{"formula": "SrHf₁₈C₄N₁₇", "sg": "C2/m, no. 12", "xc": "r2SCAN", "volume [Å³/atom]": 13.2}
{"formula": "Ti₅B₆", "sg": "Cmmm, no. 65", "xc": "PBEsol", "volume [Å³/atom]": 9.8}
{"formula": "K4Si5O12", "sg": "I-4", "xc": "r2SCAN", "volume [Å³/atom]": 16.3}
{"formula": "KBaPdTaO₆", "sg": "Pnnm, no. 58", "xc": "r2SCAN+rVV10", "volume [Å³/atom]": 13.2}